DFT results

PBE0-D3(BJ) gives the gas-phase reaction ReBr(CO)5 → ReBr(CO)4 + CO a R(Re-C_LG) in the reactant, LG = leaving group of 2.002 Å, a total Wiberg-Mayer bond order to the dissociating ligand of 0.79, a relaxed bond force constant k_relaxed for the bond that dissociates of 240 N/m, a net Bader charge on the leaving group in the reactant of -0.14 e and a D_e (frozen fragment geometries) of 204 kJ mol⁻¹.